vdW-DF-C09 run on Sn2GeSe6 in #148 finished: cell volume per atom = 24.4 Å3/atom
GGA-PBEsol run on IrLaH6 in #166 finished: formation enthalpy = -0.57 eV atom⁻¹
DSH run on MgSiO3 (magnesium metasilicate) in #61, +1.5% shear, axes [010] and [001] finished: calculated band gap = 8.79 eV [measured: unstrained MgSiO3 (enstatite, Pbca): band gap = 8.8 eV (300 K, normal-incidence specular reflectance)]
GGA-PBEsol run on Ag2Ba3P4 in #12 finished: formation enthalpy = -0.77 eV atom⁻¹
MACE-MPA-0+D3(BJ) (machine-learned potential) run on C3H5ClN2S in #14 (remark: doubtful: it relaxed to a cell whose proportions differ from the given one's by over 8%) finished: cell volume per atom = 12.8 Å3/atom
rev-vdW-DF2 run on MoZr3Se2Te6 in #10 finished: cell volume per atom = 27.4 Å3/atom
GGA-PBEsol run on ZnTiO3 (zinc metatitanate) in #62, at the lattice parameters of CdTiO3 finished: directionally averaged hole effective mass (harmonic mean) = 2.077 m_0, median energy of optical transitions = 4.606 eV
AM05 run on CdSe (cadmium selenide) in #225, +1.5% [001] uniaxial strain, lateral dimensions fixed finished: calculated band gap = 0.00 eV [measured: unstrained CdSe (phase not stated): band gap = 1.74 eV (bulk material)]
mTASK run on FeCs2BrF6 in #139, magnetic moments reversed on every other (001) plane finished: maximum local spin moment = 4.379 μ_B
MACE-MPA-0 (machine-learned potential) run on Mo8Ta in #139, external pressure of 6 GPa finished: cell volume per atom = 15.7 Å3/atom
r²SCAN run on RbBrF6 (rubidium hexafluorobromate(V)) in #166 finished: cell volume per atom = 16.7 Å3/atom
AM05 run on In2Ta3Hf3 in #107 finished: N(E) within ~0.2 eV of EF = 0.736 states/eV per atom